compound, symmetry, system, theory, remark, result, experiment
Cl₄Li₂Mn, I-42m, (001) plane strained biaxially by +0.8%, HSE06, -, calculated energy gap 5.68 eV, -
MnO₈Rh₂Se, P2/m, -, HSE06, -, magnetic moment 0.25 μB per atom, -
Cr2NiIr5, I4/mmm, -, PBEsol, -, DOS near E_F (about ±0.2 eV) 1.002 states/eV per atom; spin polarization P close to the Fermi level 38.19 %; G_VRH 205.2 GPa; aggregate Young's modulus Y (VRH) 508.1 GPa; C11 642.8 GPa; C12 120.8 GPa, -
2H-Si, -, sheared by +2.25% between the [0001] and [1-100] axes, MS0, -, harmonic mean of the directional hole effective masses 0.307 m₀; total energy per atom referenced to zero strain 1.908 meV/atom; shear stress σ_s 1.353 GPa, unstrained Si (Fd-3m): hole mass 0.49 m_e (300 K)
BeHgSe₂Te₂Zn₂, P1, -, PBEsol, -, atomic volume 24.9 Å³ per atom, -
Fe₆Ge₄Si₂Zr, P6/mmm, -, HSE06, doubtful: this method may have relaxed the cell to another structure than the given one, DOS near E_F (about ±0.4 eV) 0.266 states/eV per atom; largest single-site spin moment (m_max) 2.897 μB, -
N₆Nb₅Ta, Amm2, -, PET-OMat-S (machine-learned potential), without LO-TO splitting, highest Γ-point phonon frequency 650 cm⁻¹, -
Al₄CoCu, C2/m, -, HSE06, doubtful: it includes the strain energy of another functional's geometry, formation energy per atom -0.14 eV atom⁻¹, -
Rh5Mn, P4/mmm, -, SevenNet-0 (machine-learned potential), doubtful: it relaxed to a cell whose proportions differ from the given one's by over 8%, bulk elastic modulus 202 GPa, -
CrCuO₄, Cmcm, "ε = +1.6% along [100], all other strain components zero", r2SCAN, -, spin polarization P close to the Fermi level -94.43 %; largest single-site spin moment (m_max) 0.653 μB; total energy per atom referenced to zero strain 1.407 meV/atom; uniaxial tensile stress (negative in compression) 2.865 GPa, -
Mn₂S₃, R-3c, (0001) plane strained biaxially by -1.5%, PBEsol, -, magnetic moment 0.00 μB per atom, -
kesterite Cu2ZnGeS4, I-4, -, r2SCAN, -, electron effective mass 0.18 m₀, -
SnU, Pm-3m, -, HSE06, -, calculated energy gap 0.00 eV, -
AuCdKTe₂, P2/c, -, HSE06, -, calculated energy gap 2.37 eV, -
PbCdTe2, P4/mmm, -, r2SCAN, -, formation energy per atom -0.09 eV atom⁻¹, -
Cd2Pb, Fm-3m, on the lattice of Mg2Pb, r2SCAN, -, softest optical mode frequency at q = 0 (negative if unstable) 93.49 cm⁻¹, -